Simulation summary

Q: What does DFT-PBE give for cubic cesium lead tribromide (Pm3̄m) (uniaxial strain ∥ [111]: +1.6%, transverse dimensions constant)?
A: The calculated E_gap is 1.83 eV.

Q: What does DFT-PBEsol give for MgSnO₂ (P2₁/m) (-0.5% uniaxial deformation along [010])?
A: The cell parameter a is 4.982 Å, the b-axis length is 3.490 Å, the cell length c is 7.471 Å, the crystal density is 4.591 g/cm³, the mean distance to the closest neighbouring atom is 2.036 Å and the min. Mg–1NN distance is 1.995 Å.

Task: estimate the DFT-PBEsol result for Sc₄InAlN₆ (Cm) (under +3.6% shear between [100] and [010]).
Answer: hole eff. mass (directional harmonic avg.) 0.662 m₀, strain energy per atom 4.983 meV/atom and τ_shear 4.045 GPa

Task: estimate the DFT-r2SCAN result for GeBiGaSe₄ (I4̄m2) (remark: doubtful: it includes the strain energy of another functional's geometry).
Answer: formation energy -0.20 eV/atom

Q: What does DFT-PBEsol give for MgGePb₂N₄ (Ama2)?
A: The crystal density is 7.707 g/cm³, the mean distance to the closest neighbouring atom is 2.015 Å, the cell parameter a is 7.460 Å, the b-axis length is 7.007 Å and the cell length c is 9.356 Å.

Q: What does DFT-PBE give for MgCdSTe (R3m) (under biaxial strain of -1% in the (112̄0) plane)?
A: The strain energy per atom is 1.458 meV/atom and the avg. in-plane stress (+ = tension) is -0.717 GPa.

Task: estimate the PET-OMAD-S (machine-learned potential) result for InGaPAs (P3m1) (+1.5% uniaxial deformation along [0001]).
Answer: lowest zone-center optical phonon frequency (negative if imaginary) 51.35 cm-1

Task: estimate the vdW-DF-C09 result for Zr₄WC₅ (R3̄m) (under biaxial strain of +2% in the (0001) plane).
Answer: density of states within about 0.2 eV of the Fermi energy 0.247 states/eV per atom, strain energy per atom 16.35 meV/atom and avg. in-plane stress (+ = tension) 10.13 GPa

Task: estimate the DFT-PBEsol result for lanthanum hexaboride (Pm3̄m) (fixed GdB₆ cell).
Answer: density of states within about 0.2 eV of the Fermi energy 0.121 states/eV per atom

Q: What does DFT-PBEsol give for ordered Cd₀.₅Zn₀.₅S (P3m1)?
A: The Debye temperature derived from elastic moduli is 269.5 K.

Q: What does SevenNet-0 (machine-learned potential) give for Mg₂Cu₃O₅ (I4̄m2) (remark: without LO-TO splitting)?
A: The top zone-centre optical mode is 486 cm-1.

Task: estimate the GLLB-SC result for CuAu-type Ga₀.₅In₀.₅P (+2.4% biaxial strain in (001), no Poisson relaxation).
Answer: calculated E_g (direct) 1.516 eV
When unstrained Ga0.5In0.5P (alloy, F-43m) is measured, the band gap is 1.9 eV (298 K, direct, random alloy (disordered Ga/In)).

Task: estimate the DFT-PBEsol result for WZ gallium(III) arsenide.
Answer: calculated E_g (direct) 0.438 eV
When GaAs (sphalerite, F-43m) is measured, the band gap is 1.43 eV (at Γ).

Task: estimate the DFT-r2SCAN result for Ce₂GaSb₄As (I4mm) (-3.6% biaxial strain in (001), no Poisson relaxation).
Answer: strain energy per atom 39.17 meV/atom and avg. in-plane stress (+ = tension) -7.426 GPa

Q: What does DFT-PBEsol give for Nb₃ZrO₈ (I4̄2m) (+1.5% biaxial strain in (110), no Poisson relaxation)?
A: The mean distance to the closest neighbouring atom is 2.009 Å, the min. Nb–1NN distance is 1.933 Å and the d_max from Nb to its first coordination shell is 2.059 Å.

Task: estimate the DFT (LDA) result for LaCu₂Si₂ (I4/mmm) (+1.5% uniaxial deformation along [110]).
Answer: density of states within about 0.2 eV of the Fermi energy 0.293 states/eV per atom, strain energy per atom 1.918 meV/atom and uniaxial stress (tension positive) 2.238 GPa